bare GaAs(110) slab, etch step *GaF2 + HF(g) → *GaF2-F + H (on 1 As), where F is shared with Ga (HF splitting its H-F bond; once the site has reacted with 2 HF), simulation cell of 1.35 nm² by r²SCAN+rVV10 (remark: charges from the smooth valence density) -> total Bader charge of the gas-derived atoms in the adsorbed product state -0.88 e